## Ir₃Mg₂Zn₆ (C2/m, #12), neutral Ir vacancy (next to 1 Ir, 3 Mg and 8 Zn), 33-atom supercell
DFT-r2SCAN results
DOS within ~0.4 eV of EF: 0.350 states/eV per atom

## HHfN (F4̄3m, #216), (110) facet, 7.0 Å thick film
DFT-r2SCAN results
EA: 2.35 eV

## LuIrAl (P-62m)
TASK results
DOS within ~0.2 eV of EF: 0.502 states/eV per atom

## AgCu₃Ni (R3m, #160), (112̄0) facet, 6.5 Å thick film
r2SCAN+rVV10 results
remark: doubtful: it includes the strain energy of another functional's geometry
surface energy per unit area: 1.77 J m⁻²

## Cu₉NiPt₂ (P3̄m1, #164), substitutional Pd impurity at the Pt site, sublattice concentration 1/6
DFT-HSE06 results
ΔE_sub: 0.12 eV

## Ir₂Y₅, slab model of the (001) surface, ~7 Å thick, outermost Ir replaced by Cu
DFT-r2SCAN results
work function Φ: 3.23 eV

## CdPb₄S₅ (I4/m, #87), (001) facet, 5.9 Å thick film
HISS results
EA: 2.55 eV

## CdHgMgS₃ (Cm, #8)
DSH results
computed maximum gap around the Fermi energy: 2.446 eV
computed HOMO-LUMO energy gap ΔEHL: 2.446 eV

## Ir₄RuY₅ (P4/mmm, #123), (110) facet, 9.6 Å thick film
DFT-r2SCAN results
work function Φ: 3.64 eV

## Fe₁₃Ge₃ (Pm3̄m, #221), substitutional Mo impurity at the Fe site (site 1 of 4), sublattice concentration 1/26
WC results
DOS within ~0.4 eV of EF: 0.941 states/eV per atom
spin polarisation near the Fermi level: 11.49 %
total magnetic moment per cell: 42.59 Bohr magnetons
largest local spin magnetic moment μ_spin: 2.437 Bohr magnetons

## I₄In₂Sr (C2/m, #12), (100) facet, 12.2 Å thick film
DFT-HSE06 results
surface energy per unit area: 0.03 J m⁻²

## Co₄Mg₃Si₄ (I4̄3m, #217), substitutional Zn impurity at the Mg site, sublattice concentration 1/12
DFT-r2SCAN results
ΔE_sub: 0.81 eV

## orthorhombic vanadia (Pmmn, #59), substitutional Rh impurity at the vanadium site, sublattice concentration 1/8
PBEsol+DMFT results
maximum long-time d-shell magnetic moment in the paramagnetic phase: 0.026 Bohr magnetons
largest instantaneous d-electron local moment: 1.295 Bohr magnetons

## manganese monoboride (I4₁/amd, #141)
PBEsol+DMFT results
maximum long-time d-shell magnetic moment in the paramagnetic phase: 1.087 Bohr magnetons
largest instantaneous d-electron local moment: 2.150 Bohr magnetons
quasiparticle mass enhancement: 2.548

## Ge₂SnZr₅ (Fmmm, #69), substitutional Ga impurity at the Sn site, sublattice concentration 1/4
PET-MAD-S 1.6 (machine-learned potential) results
ΔE_sub: 0.36 eV

## GaAl4N5 (I4/m), (110) surface, 4.6 Å film
vdW-DF3-opt2 results
remark: doubtful: it includes the strain energy of another functional's geometry
surface energy per unit area: 2.74 J m⁻²

## Al₃AsGa₃P₅ (P2, #3), neutral As antisite on the P site (site 3 of 3), supercell size: 24 atoms, reference: pure elements
r2SCAN+D3(BJ) results
remark: doubtful: it includes the strain energy of another functional's geometry
E_f: 0.22 eV

## TaZn₄Zr₅ (P4/mmm, #123), (110) facet, 9.4 Å thick film
HISS results
computed bandgap energy: 0.00 eV

## LaPt₂ScZn (I4̄m2, #119), (100) facet, 4.1 Å thick film
DFT-r2SCAN results
surface energy per unit area: 1.24 J m⁻²

## tetragonal yttrium disilicide
OFR2 results
DOS within ~0.4 eV of EF: 0.433 states/eV per atom

## Al4N2PAs (P3m1), neutral N vacancy (site 2 of 2), 32-atom cell, from the pure elements
DFT-PBEsol results
E_f: 3.33 eV

## Cd₄Se₄TeZn (Cm, #8), neutral Te interstitial, supercell size: 30 atoms, reference: pure elements
WC results
remark: doubtful: it includes the strain energy of another functional's geometry
E_f: 1.49 eV

## BrN₃Pb (Pnma, #62), (010) facet, 4.2 Å thick film
DFT-PBEsol results
ionization energy: 6.32 eV

## AgCu₅Ni₂ (Pmm2, #25), (110) facet, 6.2 Å thick film
GAM results
remark: doubtful: it includes the strain energy of another functional's geometry
surface energy per unit area: 1.22 J m⁻²